| crystal | space group | case | functional | net magnetization [μB per atom] |
|---|---|---|---|---|
| GdNaO2 | I41/amd | (001) biaxial strain, ε = +1% | r2SCAN0 | 1.75 |